Calculations on CaAuBi in R-3m with PBEsol+D3(BJ) yield a N(E) within ~0.4 eV of E_F of 0.215 states/eV per atom.
With DFT (PBEsol), we obtain for Co8Fe4SiGe3 in Pm-3m, no. 221 a N(E) within ~0.4 eV of E_F of 0.883 states/eV per atom, a largest atomic spin magnetic moment of 2.794 μB and a ΔE_mix vs. Pm-3m Co2FeSi and Pm-3m Co2FeGe of 0.338 meV per atom.
Calculations on CuI2Br in P2_1/m, no. 11 with TM yield a m_h* (harmonic average over directions) of 1.337 mₑ.
Calculations on Cu2HgSiSSe3 in Cm, no. 8 with DFT (r2SCAN) yield a length of lattice vector a of 8.024 Å, a lattice constant b of 8.052 Å, a lattice parameter c of 6.668 Å and a lattice angle β of the conventional cell of 126.5 °.
With HISS+SOC, we obtain for a CdHg2SeTe2(100) slab in Cmc2_1, no. 36 (6.7 Å thick) an E_vac − E_CBM of 3.85 eV.
With hybrid DFT (HSE06), we obtain for Sr2IrPtSn4 in Amm2, no. 38 a calculated band gap of 0.00 eV.
Calculations on phosphorus at the selenium position (PSe) (3-fold site) in Pt4CuSe8 in R-3m, no. 166 (substitution level 1/16) with BLYP (remark: doubtful: it includes the strain energy of another functional's geometry) yield a substitutional energy of 0.49 eV.
With DFT (PBEsol), we obtain for the (100) surface of GaSb in I-4m2 (5.5 Å film) a work function Φ of 4.43 eV. Measurements on GaSb (F-43m) find a work function of 4 eV (single crystal, (100) face, p-type).
Calculations on selenium at the sulfur position (SeS) (site 7 of 10) in HfZr3NbS10 in P3m1, no. 156 (substitution level 1/30) with DFT (LDA) yield a N(E) within ~0.4 eV of E_F of 0.228 states/eV per atom.
Calculations on Cl substituting for B (site 1 of 3) in Ta3W3B4 in Cm (1 in 12) with DFT (r2SCAN) yield a length of lattice vector a of 8.705 Å, a lattice constant b of 8.625 Å, a lattice parameter c of 3.268 Å, a mean dopant–nearest-neighbour distance of 2.397 Å and a lattice volume change on a per-atom basis of 2.427 %.
Calculations on InGa3As2Sb2 in Cm, no. 8 with PET-OMat-S (machine-learned potential) yield a cell volume per atom of 28.4 Å^3/atom.
With r2SCAN+rVV10, we obtain for tin at the indium position (SnIn) (site 1 of 4) in ordered InSe0.5S0.5 in P6_3mc, no. 186 (substitution level 1/24) (remark: doubtful: the moment doesn't fit the electron count, so bands are partly filled on this k-mesh) a calculated width of the largest electronic gap close to E_F of 0.698 eV and a calculated E_LUMO − E_HOMO of 0.000 eV.
Calculations on Rh substituting for Ta (site 1 of 2) in 6R-TaS2 in R3m (1 in 8) with DFT (LDA) yield a N(E) within ~0.4 eV of E_F of 0.475 states/eV per atom.
Calculations on TiHfZr7 in P-6m2, no. 187 with DFT (r2SCAN) yield a cell volume per atom of 22.2 Å^3/atom.
Calculations on a neutral bromine vacancy defect (VBr) (4-fold site) in Li2FeBr4 in Cmmm, no. 65 (28-atom simulation cell, with respect to the elemental phases) with DFT (r2SCAN) (remark: doubtful: the run may have ended in a false, metastable or unconverged electronic or spin state) yield a formation energy E_f of 2.98 eV.
Calculations on a neutral carbon vacancy defect (VC) in TiMoCN in P3, no. 143 (36 atoms/cell) with DFT (r2SCAN) yield an average outward breathing displacement of the defect's nearest neighbours of -0.014 Å and a maximum atomic displacement in the host lattice of 0.263 Å.
With BLYP, we obtain for gallium at the cobalt position (GaCo) in L12 TaCo3 (substitution level 1/24) a N(E) within ~0.4 eV of E_F of 0.956 states/eV per atom.
Calculations on a neutral cadmium vacancy defect (VCd) (next to 1 S and 3 Se) in Cd3Zn3TeS3Se2 in Cm, no. 8 (36 atoms/cell) with DFT (r2SCAN) yield a calculated width of the largest electronic gap close to E_F of 1.557 eV and a calculated E_LUMO − E_HOMO of 0.000 eV.
With DFT (LDA), we obtain for Cl substituting for S (site 1 of 2) in CdS in Pmmn (1 in 12) (remark: doubtful: it includes the strain energy of another functional's geometry) a substitutional energy of 0.83 eV.
With HSE12s, we obtain for a Pt6Ga8Si(0001) slab in R-3, no. 148 (10.5 Å thick) a N(E) within ~0.2 eV of E_F of 0.204 states/eV per atom.
With rev-vdW-DF2, we obtain for a Rb2PdF6(111) slab in Fm-3m, no. 225 (19.8 Å thick) a calculated lowest direct bandgap of 2.498 eV.
With DFT (PBEsol), we obtain for Y3Sc4AlN8 in P2, no. 3 a calculated E_LUMO − E_HOMO of 0.112 eV.
Calculations on scandium at the yttrium position (ScY) in LaY2Pd9 in P4/mmm, no. 123 (substitution level 1/4) with r2SCAN+SOC (remark: doubtful: it includes the strain energy of another functional's geometry) yield a substitutional energy of 0.16 eV.
With DFT (r2SCAN), we obtain for In substituting for Zn (8-fold site) in BaMg6Zn4 in P-6m2 (1 in 12) a N(E) within ~0.4 eV of E_F of 0.369 states/eV per atom.
Calculations on a GaB2P2Sb(11-20) slab in P3m1, no. 156 (9.0 Å thick) with DFT (LDA) yield an E_vac − E_CBM of 4.82 eV.
With DFT (r2SCAN), we obtain for gold at the mercury position (AuHg) in Cd2Hg2SeTe3 in Pmm2, no. 25 (substitution level 1/8) a length of lattice vector a of 4.541 Å, a lattice constant b of 9.116 Å, a lattice parameter c of 6.439 Å, a mean distance between the dopant and its 4 nearest neighbours of 2.697 Å and a lattice volume change on a per-atom basis of -1.165 %.
With DFT (PBEsol), we obtain for niobium at the scandium position (NbSc) in ScZrSnC in P-3m1, no. 164 (substitution level 1/8) a substitutional energy of 0.02 eV.
Calculations on Ba4SeTe3 in Cmmm with hybrid DFT (HSE06) (remark: doubtful) yield a m_e* of 0.38 mₑ.
Calculations on CoAgSb2 in P-3m1, no. 164 with hybrid DFT (HSE06) yield a cell volume per atom of 20.0 Å^3/atom.
With hybrid DFT (HSE06), we obtain for a neutral As-on-Te antisite (site 2 of 2) in Sc6GeAs2Te3 in P-1 (36-atom cell) a N(E) within ~0.4 eV of E_F of 0.288 states/eV per atom.
With hybrid DFT (HSE06), we obtain for tantalum at the hafnium position (TaHf) in Be17Hf2 in R-3m, no. 166 (substitution level 1/4) a N(E) within ~0.4 eV of E_F of 0.129 states/eV per atom.
With r2SCAN+D3(BJ), we obtain for a neutral As vacancy (site 3 of 6) in InGaAl4As6 in P3m1 (48-atom cell) (remark: doubtful: the moment doesn't fit the electron count, so bands are partly filled on this k-mesh) a total spin magnetic moment of the cell of 0.778 μB and a largest atomic spin magnetic moment of 0.085 μB.